DFT results

Crystal, Symmetry, System, Functional, Remark, Result
cubic BaCl2, -, -1.5% strain applied along the [001] axis, PBE, -, reciprocal of the direction-averaged inverse hole effective mass 1.213 m0; elastic strain energy 1.079 meV per atom; axial stress under uniaxial loading (tensile positive) -0.637 GPa
Ba2 Hf1 O6 Pb1, P4/mmm, -, PW91, doubtful, reciprocal of the direction-averaged inverse hole effective mass 1.092 m0
ZrGeSi2O8, P2/m, -2% biaxial strain in the (100) plane, LDA, -, reciprocal of the direction-averaged inverse hole effective mass 1.694 m0
Pb6 S5 Se1, P-6m2, -, LAK, -, reciprocal of the direction-averaged inverse hole effective mass 0.337 m0
CuAu-ordered In0.5Ga0.5P, P-4m2, -, PBE, -, reciprocal of the direction-averaged inverse hole effective mass 0.141 m0
ordered WSe1.75S0.25, Cm, -, GFN1-xTB (tight binding), -, reciprocal of the direction-averaged inverse hole effective mass 0.791 m0
Al2 B1 P3, P3m1, -, SCAN, -, reciprocal of the direction-averaged inverse hole effective mass 0.355 m0
O6 Pb2 Sn1 Ti1, Pmm2, +1.6% (001) biaxial strain, LDA, doubtful, reciprocal of the direction-averaged inverse hole effective mass 0.620 m0